Fe10O11 (P-1, #2), (101)-oriented surface, O-terminated, with Fe beneath
functional: r2SCAN+U
on-site magnetic moment μ of the outermost Fe atoms: 3.24 Bohr magnetons

FeCoLa2O6 (R-3, #148), (10-14)-oriented surface, terminated by 2 O, with La2CoFeO2 beneath
functional: r2SCAN+U
on-site magnetic moment μ of the outermost Fe atoms: 3.74 Bohr magnetons

CoPd2Pt2 (I4/mmm), (101) surface, ending in half a plane of Co over Pd
functional: r2SCAN
on-site magnetic moment μ of the outermost Co atoms: 2.25 Bohr magnetons
on-site magnetic moment μ of the outermost Pt atoms: 0.40 Bohr magnetons

tetragonal Ba2YCu3O6 (P4/mmm), (103) surface, ending in O over O and O
functional: r2SCAN
on-site magnetic moment μ of the outermost Cu atoms: 0.32 Bohr magnetons